a free-standing (100) film of 6 cation layers cut from antipolar orthorhombic (Pbca) ZrO2, indexed on a 10.1 × 5.3 × 5.1 Å cell, with 1 × (O replaced by NH) on each face per 27 Å² cell
functional: r²SCAN+rVV10
remark: not checked against measurements
effective CN in cation plane 1, numbered from the surface inward and averaged over both faces: 5.0
effective CN in cation plane 2, numbered from the surface inward and averaged over both faces: 6.0
effective CN in cation plane 3, numbered from the surface inward and averaged over both faces: 6.8

isolated slab with 6 metal-atom layers built from bulk non-polar Pbcn HfO2 in the (100) orientation, indexed on a 4.9 × 5.7 × 5.2 Å cell, bare
functional: r²SCAN+rVV10
remark: not checked against measurements
effective CN in cation plane 1, numbered from the surface inward and averaged over both faces: 4.7
effective CN in cation plane 2, numbered from the surface inward and averaged over both faces: 5.9
effective CN in cation plane 3, numbered from the surface inward and averaged over both faces: 5.9